According to r2SCAN, CuScSe2 in P3m1 (remark: the crystal is unstable) has a reaction energy for release of solid selenium of 0.42 eV per Se atom.
According to r2SCAN+rVV10, AlGeSe in P-3m1, #164 (remark: the crystal is unstable) has a reaction energy for release of solid selenium of 1.73 eV per Se atom.
According to r2SCAN+rVV10, AlSiSe3 in R-3 has a reaction energy for release of solid selenium of 0.77 eV per Se atom and a first-step mass loss due to Se release of 40.6 %.
At the r2SCAN level, BaYCuSe3 in Cmcm shows a reaction energy for release of solid selenium of 1.21 eV per Se atom and a first-step mass loss due to Se release of 7.5 %.
At the r2SCAN+rVV10 level, Rb3SrLa3Se7 in R3m, #160 (remark: the crystal is unstable) shows a reaction energy for release of solid selenium of 3.66 eV per Se atom.
At the r2SCAN+rVV10 level, CsCu2NbSe4 in Ama2, #40 shows a reaction energy for release of solid selenium of 0.89 eV per Se atom and a first-step mass loss due to Se release of 15.7 %.
According to r2SCAN+rVV10, K2MgHfSe4 in P2/c, #13 has a reaction energy for release of solid selenium of 2.44 eV per Se atom and a first-step mass loss due to Se release of 13.2 %.
According to r2SCAN+rVV10, NaSbSe2 in C2/c, #15 has a reaction energy for release of solid selenium of 0.70 eV per Se atom and a first-step mass loss due to Se release of 26.1 %.
At the r2SCAN+rVV10 level, Al3SbSe4 in P21/m, #11 (remark: the crystal is unstable) shows a reaction energy for release of solid selenium of 1.10 eV per Se atom.
At the r2SCAN level, K2Cu2TiSe4 in P222, #16 (remark: the crystal is unstable) shows a reaction energy for release of solid selenium of 1.11 eV per Se atom.
At the r2SCAN+rVV10 level, BaHfSe3 in Cmcm, #63 (remark: the crystal is unstable) shows a reaction energy for release of solid selenium of 1.87 eV per Se atom.
At the r2SCAN+rVV10 level, Tl2InAlSe4 in I-42m, #121 shows a reaction energy for release of solid selenium of 1.32 eV per Se atom and a first-step mass loss due to Se release of 18.2 %.